First-principles data

According to DFT (PBEsol), Cd2InSbO6 [R3] has a ΔE_f of -1.39 eV per atom.
According to DFT (r2SCAN), Rb2AuI [R-3m] has a ΔE_f of -1.05 eV per atom.